With revTPSS, we obtain for substitutional Mn on the Fe site in full-Heusler TaFe<sub>2</sub>Al (1 in every 16 substituted) (remark: doubtful) a total spin moment per cell of 0.337 Bohr magnetons and a largest atomic spin magnetic moment of 0.194 Bohr magnetons.